Computed values

With DFT-LDA, we obtain for NbVCu8 (space group Cmmm) a density of states within about 0.2 eV of the Fermi energy of 0.572 states/eV per atom.

With AM05, we obtain for In4Se5S (space group No. 6) (remark: doubtful: it includes the strain energy of another functional's geometry) a formation enthalpy of -0.50 eV per atom.

With MACE-MPA-0 (machine-learned potential), we obtain for Mg4ZrAg (space group P4/mmm) (remark: without LO-TO splitting) a highest optical phonon frequency at Γ of 221 cm⁻¹.

Calculations on LiCuH (space group No. 123) with DFT (PBEsol) yield an atomic volume of 9.2 A^3/atom.

With DFT (r2SCAN), we obtain for NiCuGe (space group No. 38) a formation enthalpy of -0.01 eV per atom.

With DFT (r2SCAN), we obtain for Hf2Ta3VC6 (space group No. 156) a formation enthalpy of -0.85 eV per atom.

With evGW0@r2SCAN, we obtain for MgCdZn2Te4 (space group No. 111) a computed band-gap energy of 2.50 eV.

Calculations on ScAsO3 (space group No. 160) with r2SCAN+D3(BJ)-ATM yield a lowest ω_opt(Γ) (< 0 if imaginary) of 180.6 cm⁻¹, a ⟨ε∞⟩ of 3.764, a directionally averaged long-wavelength refractive index of 1.940 and a birefringence n∥ − n⊥ relative to the optic axis of -0.127.

With PBEsol+SOC, we obtain for SrCa2Se3 (space group No. 164) a computed Eg^dir of 2.689 eV.

With DFT (PBEsol), we obtain for Ba2PbGeO6 (space group No. 4) (remark: without LO-TO splitting) a highest optical phonon frequency at Γ of 758 cm⁻¹.

With PET-OMat-S (machine-learned potential), we obtain for La3YAl8 (space group No. 156) a lowest ω_opt(Γ) (< 0 if imaginary) of 87.86 cm⁻¹.

With PBEsol+DMFT, we obtain for TiMoSe2Te2 (space group No. 187) a largest persistent d-electron local moment in the paramagnet of 0.144 μ_B, a maximum equal-time d-shell moment of 1.800 μ_B and a quasiparticle mass enhancement of 1.125.

Calculations on Bi4Sb2S3 (space group No. 164) (+2.25% biaxial strain parallel to (0001)) with rVV10 yield a lowest ω_opt(Γ) (< 0 if imaginary) of -74.20 cm⁻¹.

With hybrid DFT (HSE06), we obtain for Ag10PtAu (space group No. 69) a density of states within about 0.4 eV of the Fermi energy of 0.232 states/eV per atom.

Calculations on V2Ga (space group No. 139) with hybrid DFT (HSE06) yield a lowest ω_opt(Γ) (< 0 if imaginary) of 209.3 cm⁻¹.

Calculations on calcium thioaluminate (space group No. 111) with hybrid DFT (HSE06) yield an atomic volume of 25.0 A^3/atom.